Calculations on Pca2₁ Hf0.5Zr0.5O2 ((101)-oriented film at +1% biaxial strain, single Hf16Zr16O64 special quasirandom structure) with r²SCAN+rVV10 yield a mean displacement of the anions along the polar axis from the cubic fluorite positions of 0.278 Å and a σ∥ (mean in-plane stress, tensile positive) of 3.6 GPa.
Calculations on polar orthorhombic Hf0.25Zr0.75O2 (space group 29) with a cation-site Ge fraction of 3.12% (zero external stress, random alloy modelled by one Zr24Hf7GeO64 SQS) with r²SCAN+rVV10 yield a mean displacement of the anions along the polar axis from the cubic fluorite positions of 0.265 Å.